DFT results

| formula | space group | system | theory | remark | result |
|---|---|---|---|---|---|
| WReSe3S | - | sheet | TASK | - | calculated band gap 0.00 eV |
| Hf2Ta3Sb4 | Cm, No. 8 | - | HSE06 | - | DOS near EF (about ±0.4 eV) 0.451 states/eV per atom |
| MgHgTe2 | I-42d | (110) surface, 13.7 Å film | HSE06 | - | calculated lowest direct bandgap 2.013 eV |
| Zr6FeSn2 | P-62m | neutral Sn interstitial, 27-atom cell | r2SCAN-L | - | DOS near EF (about ±0.4 eV) 0.873 states/eV per atom |
| Mg2ZnSi | Amm2, No. 38 | - | PET-OMAD-S (machine-learned potential) | - | mean atomic volume 18.5 A^3/atom |
| orthorhombic CuGeO3 | Pmma, No. 51 | 2D sheet, 2 ML | PBEsol+DMFT | not the ground state | largest lasting magnetic moment of any d shell in the paramagnetic regime 0.864 μB; largest instantaneous d-shell moment m_inst 0.943 μB |
| Zr3Au2Zn4 (001) surface | C2/m, No. 12 | 7.0-Å-thick slab | r2SCAN+SOC | doubtful: it includes the strain energy of another functional's geometry | surface energy γ 1.45 J/m2 |
| HfZr5C3O2 | Cm | - | HSE06 | - | calculated band gap 0.00 eV |
| Ta2NbVN4 | P-6m2, No. 187 | Mo substituting for vanadium, 1 out of 4 | PBEsol+DMFT | - | largest lasting magnetic moment of any d shell in the paramagnetic regime 0.130 μB; largest instantaneous d-shell moment m_inst 1.690 μB |
| Ga2AlAs3 (10-10) surface | P31m, No. 157 | 6.0-Å-thick slab | PBEsol | - | calculated lowest direct bandgap 1.237 eV |
| HfCuZn | P-62m | (10-10) surface, 5.8 Å film | BLYP | - | vacuum work function 3.07 eV |
| VWSn (110) surface | I4/mmm, No. 139 | 8.9-Å-thick slab | PBEsol | - | magnetization M 0.17 Bohr magnetons per atom |
| Ru2RhAl3 | P4/mmm, No. 123 | Ag substituting for Rh, 1 out of 4 | rMS-RPBEl | - | DOS near EF (about ±0.4 eV) 0.499 states/eV per atom |
| HgBiAs | R3m | (11-20) surface, 10.0 Å film | PET-OMAD-S (machine-learned potential) | - | surface energy γ 0.32 J/m2 |
| Fe3CoPd2Ni6 | Pm, No. 6 | neutral Ni on the Pd site (next to 2 Co, 4 Fe, 4 Ni and 2 Pd), relative to the pure elements, supercell of 24 atoms | MACE-MPA-0 (machine-learned potential) | - | E_f -0.10 eV |
| δ-Pd2Al3 | P-3m1 | Ge substituting for Pd, 8.33% Ge | r2SCAN | - | DOS near EF (about ±0.4 eV) 0.191 states/eV per atom |
| WFePt2 (100) surface | I4/mmm, No. 139 | 3.8-Å-thick slab | PBEsol | - | average nearest-neighbour interatomic distance 2.534 Å; distance between the top and bottom atomic planes of the slab 1.956 Å; shortest nearest-neighbor distance 2.454 Å |
| MoW3Te8 | Pm, No. 6 | - | HSE06+D3(BJ) | - | calculated band gap 0.00 eV |
| In7GaSe7S | Pm, No. 6 | neutral vacant In site (site 2 of 7), relative to the pure elements, supercell of 32 atoms | r2SCAN+D4 | - | E_f 2.89 eV |
| Ta2RuN3 | P-62m, No. 189 | - | r2SCAN | - | E_f -0.86 eV atom⁻¹ |
| Ba4Mg3 (101) surface | I4/mmm, No. 139 | 4.2-Å-thick slab | MACE-MPA-0 (machine-learned potential) | - | surface energy γ 0.41 J/m2 |
| ScZrZn2 (110) surface | Fm-3m, No. 225 | 9.3-Å-thick slab | r2SCAN+SOC | - | surface energy γ 1.58 J/m2 |
| Ti2Ni2Al | P4/mbm, No. 127 | - | EAM (force field) | - | polycrystalline shear modulus in the Voigt-Reuss-Hill approximation 21.19 GPa; isotropic Young's modulus in the Voigt–Reuss–Hill (VRH) scheme 58.98 GPa; C11 104.7 GPa; C12 75.78 GPa; C13 89.53 GPa; C33 97.47 GPa |
| zinc blende InN | - | Cr substituting for In, 1 out of 16 | LAK | doubtful: the moment doesn't fit the electron count, so bands are partly filled on this k-mesh | M_tot per cell 2.037 μB; largest on-site spin moment 2.073 μB |
| In3Ga2Te5 | I4/mmm | (001) surface, 15.0 Å film | LDA | - | DOS near EF (about ±0.2 eV) 0.482 states/eV per atom |
| AlB2P3 | P3m1, No. 156 | - | PBEsol | - | DOS near EF (about ±0.4 eV) 0.116 states/eV per atom |
| SnSb4Te7 | P-3m1 | Pb substituting for Sb (site 1 of 2), 1 in 12 | r2SCAN+rVV10 | - | calculated energy of the lowest unoccupied state relative to the highest occupied state 0.000 eV; calculated largest gap near EF 0.217 eV |
| MnCo4 (110) surface | I4/m, No. 87 | 11.6-Å-thick slab | LDA | - | DOS near EF (about ±0.2 eV) 1.684 states/eV per atom; spin polarization around the Fermi energy -25.07 %; largest on-site spin moment 2.856 μB |
| Hf2Mo3Si | P6_3/mmc, No. 194 | neutral vacant Mo site, relative to the pure elements, supercell of 36 atoms | PET-OMAD-S (machine-learned potential) | - | E_f 2.38 eV |
| ScIn2AlN4 | Amm2 | neutral In vacancy, 32-atom cell | PBEsol | - | M_tot per cell 3 μB; largest on-site spin moment 0.626 μB |
| CuZnGaSe3 | Cm | (010) surface, 7.9 Å film | r2SCAN+rVV10 | - | electron affinity 3.78 eV |
| TiSn2S6 | - | vanadium substituting for Sn in a sheet, 25% V-doped | r2SCAN | - | M_tot per cell 1 μB; largest on-site spin moment 1.044 μB |